Calculated properties

## potassium tetraiodoaurate(001) slab (No. 14), 20.3 Å film
HSE results
surface energy: 0.1 J/m2

## Zr4NbGa3(101) slab (No. 140), 7.0 Å film
GGA-PBEsol results
surface energy: 2.0 J/m2

## Lu2Au2In(100) slab (No. 127), 11.6 Å film
r2SCAN+SOC results
surface energy: 1.5 J/m2

## TaCu5(101) slab (No. 123), 10.5 Å film
r2SCAN+SOC results
remark: doubtful: it includes the strain energy of another functional's geometry
surface energy: 2.0 J/m2

## quaternary Heusler MnRhCoSn(110) slab (No. 216), 4.3 Å film
PET-OMat-S (machine-learned potential) results
surface energy: 1.5 J/m2

## Hf2NiSi2 (P4/mbm), (100) surface, 12.3 Å film
mBEEF results
remark: doubtful: it includes the strain energy of another functional's geometry
surface energy: 2.2 J/m2

## ordered In0.8Ga0.2P0.2Sb0.8(010) slab (No. 8), 4.5 Å film
GGA-PBEsol results
surface energy: 0.4 J/m2

## Ti2Ru(001) slab (No. 63), 11.0 Å film
HISS results
remark: doubtful: it includes the strain energy of another functional's geometry
surface energy: 2.7 J/m2

## Cs3ClBr2(10-10) slab (No. 164), 8.7 Å film
r2SCAN+SOC results
remark: doubtful: it includes the strain energy of another functional's geometry
surface energy: 0.3 J/m2

## W2MoCo3(110) slab (No. 25), 4.3 Å film
AM05 results
remark: doubtful: it includes the strain energy of another functional's geometry
surface energy: 2.9 J/m2

## Au3Sn2Sb2(110) slab (No. 12), 12.1 Å film
GGA-PBEsol results
surface energy: 0.7 J/m2

## Sr2RuH6(110) slab (No. 225), 5.3 Å film
GGA-PBEsol results
surface energy: 0.7 J/m2

## ordered SrMg0.8Zn0.2(101) slab (No. 123), 4.0 Å film
HSE results
remark: doubtful: it includes the strain energy of another functional's geometry
surface energy: 0.6 J/m2

## Sc5HfN6(010) slab (No. 12), 4.7 Å film
HSE03 results
remark: doubtful: it includes the strain energy of another functional's geometry
surface energy: 3.1 J/m2

## Ni2CuAl4(11-20) slab (No. 166), 4.1 Å film
r²SCAN results
surface energy: 1.6 J/m2

## LaCoZn(10-10) slab (No. 189), 18.2 Å film
SevenNet-l3i5 (machine-learned potential) results
surface energy: 0.8 J/m2